Computed values

Calculations on Ti4AlCN2 (P63/mmc) with DFT (r2SCAN) yield a unscreened plasma energy of free electrons of 2.07 eV, a least unscreened plasma energy over polarisations of 1.65 eV, a lowest plasmon of 13.87 eV, a sunlight absorbed by an opaque piece of 43 %, a daylight through a 10 nm film of 21 % and a width of hyperbolic range of 0.00 eV. Calculations on Ti$_{4}$C$_{3}$N (R-3m, no. 166) with DFT (r2SCAN) yield a bulk modulus of 271 GPa. Calculations on InRhO$_{3}$ perovskite with DFT (r2SCAN) yield an energy above hull of 47 meV/atom, a cohesive energy of 4.60 eV/atom and a density of 8.00 g/cm³. Calculations on BaNi(CO$_{3}$)$_{2}$ (R-3m, no. 166) with r2SCAN+U yield a hole mass (in the ab plane) of 1.4 m_e and a hole mass (along c) of 8.5 m_e. Calculations on GdAgSn (P6$_{3}$mc, no. 186) with DFT (r2SCAN) yield a formation energy of -0.64 eV/atom. With DFT (r2SCAN), we obtain for Ni$_{12}$ZnGa$_{3}$ (P4/mmm, no. 123) a volume of 11.1 Å³/atom. Calculations on Sc3Ir2Zn (P4/mmm) with DFT (r2SCAN) yield a formation energy of -0.91 eV/atom. Calculations on Dy2Fe2Si2C (C2/m) with DFT (r2SCAN) yield a states at the Fermi level of 0.34 per eV per atom. With r2SCAN+rVV10, we obtain for iodine oxytrifluoride (P2$_{1}$2$_{1}$2$_{1}$, no. 19) an electron density of states mass of 1.6 m_e, an effective density of conduction states at 300 K of 5.2e+19 per cm³, a distance to the next conduction band of 0.48 eV, a hole mass of 1.7 m_e, a hole density of states mass of 2.0 m_e and an effective density of valence states at 300 K of 7.2e+19 per cm³. With r2SCAN+U, we obtain for W4O10(PO4) (P212121) a nearest neighbours (P–O) of 1.52 Å and a nearest neighbours (W–O) of 1.81 Å. Calculations on Na$_{3}$TlAt$_{4}$ (Cmmm, no. 65) with hybrid DFT (HSE06) yield a theoretical least direct gap of 3.32 eV, a theoretical band gap with spin-orbit coupling of 2.62 eV and a theoretical least direct gap with spin-orbit coupling of 2.66 eV. Calculations on MoNiB$_{2}$ (P2$_{1}$/m, no. 11) with DFT (r2SCAN) yield a reflectance (450 nm) of 50 %, a reflectance (550 nm) of 52 %, a reflectance (633 nm) of 55 % and a reflectance (650 nm) of 55 %. Calculations on rhombohedral RbK2AsCl6 (#146) with r2SCAN+rVV10 yield an electron mass (in the ab plane) of 2.4 m_e and an electron mass (along c) of 1.8 m_e. Calculations on Mg$_{3}$Zn$_{2}$Ga$_{9}$ (Immm, no. 71) with DFT (r2SCAN) yield a states at the Fermi level per eV per atom of its element (Zn 3d) of 0.015, a states at the Fermi level per eV per atom of its element (Ga 4s) of 0.11 and a states at the Fermi level per eV per atom of its element (Ga 4p) of 0.28. With DFT (r2SCAN), we obtain for CaCu3Ga4 (P4/mmm) a quadrupole coupling size (Ga) of 8.10 MHz and a highest NQR line (Ga) of 4.45 MHz. With DFT (r2SCAN), we obtain for Rb3BO3 (P21/c) a formation energy of -2.04 eV/atom.